Sm2Sn2O7 in Fd-3m was studied in r2SCAN meta-GGA, where its largest phonon frequency in the Brillouin zone equals 743 cm⁻¹, its average phonon frequency equals 339 cm⁻¹, its Debye temperature Θ_D based on the mean phonon frequency ⟨ω⟩ equals 651 K, its largest frequency gap in the phonon band structure equals 26 cm⁻¹, its E_ZPE equals 63.1 meV atom⁻¹ and its specific heat c_v at 298 K equals 0.330 J g⁻¹ K⁻¹. PbZrO3 in Pbam was studied in r2SCAN meta-GGA, where its largest phonon frequency in the Brillouin zone equals 777 cm⁻¹, its average phonon frequency equals 273 cm⁻¹, its Debye temperature Θ_D based on the mean phonon frequency ⟨ω⟩ equals 525 K, its largest frequency gap in the phonon band structure equals 69 cm⁻¹, its E_ZPE equals 50.9 meV atom⁻¹ and its specific heat c_v at 298 K equals 0.302 J g⁻¹ K⁻¹. cubic perovskite CsHgF3 in Pm-3m was studied in r2SCAN meta-GGA, where its largest phonon frequency in the Brillouin zone equals 443 cm⁻¹, its highest LO phonon frequency at Γ equals 412 cm⁻¹, its average phonon frequency equals 137 cm⁻¹, its Debye temperature Θ_D based on the mean phonon frequency ⟨ω⟩ equals 264 K, its largest frequency gap in the phonon band structure equals 19 cm⁻¹ and its E_ZPE equals 25.6 meV atom⁻¹. Within r2SCAN+rVV10, CsTmSiS4 in P212121 is found to have a largest phonon frequency in the Brillouin zone of 589 cm⁻¹, a highest LO phonon frequency at Γ of 589 cm⁻¹, an average phonon frequency of 222 cm⁻¹, a Debye temperature Θ_D based on the mean phonon frequency ⟨ω⟩ of 425 K, a largest frequency gap in the phonon band structure of 95 cm⁻¹ and an E_ZPE of 41.2 meV atom⁻¹. AgGaCr4S8 in F-43m was studied in r2SCAN meta-GGA, where its largest phonon frequency in the Brillouin zone equals 402 cm⁻¹, its average phonon frequency equals 244 cm⁻¹, its Debye temperature Θ_D based on the mean phonon frequency ⟨ω⟩ equals 468 K, its largest frequency gap in the phonon band structure equals 0 cm⁻¹, its E_ZPE equals 45.3 meV atom⁻¹ and its specific heat c_v at 298 K equals 0.479 J g⁻¹ K⁻¹. Ca2AgCoF8 in Cmmm was studied in r2SCAN+U (remark: has imaginary modes; may be too low, without LO-TO splitting), where its largest phonon frequency in the Brillouin zone equals 497 cm⁻¹. LiBaF3 in Pm-3m was studied in r2SCAN meta-GGA, where its largest phonon frequency in the Brillouin zone equals 501 cm⁻¹, its highest LO phonon frequency at Γ equals 501 cm⁻¹, its average phonon frequency equals 245 cm⁻¹, its Debye temperature Θ_D based on the mean phonon frequency ⟨ω⟩ equals 470 K, its largest frequency gap in the phonon band structure equals 0 cm⁻¹ and its E_ZPE equals 45.6 meV atom⁻¹. When LiBaF3 (Pm-3m) is measured, the Debye temperature is 417.9 K (cubic, 293 K, from elastic constants, from room-temperature elastic constants, Hill average, ultrasonic pulse). BaAg2O4 in I41/a was studied in r2SCAN meta-GGA, where its largest phonon frequency in the Brillouin zone equals 636 cm⁻¹, its highest LO phonon frequency at Γ equals 636 cm⁻¹, its average phonon frequency equals 304 cm⁻¹, its Debye temperature Θ_D based on the mean phonon frequency ⟨ω⟩ equals 583 K, its largest frequency gap in the phonon band structure equals 83 cm⁻¹ and its E_ZPE equals 56.5 meV atom⁻¹.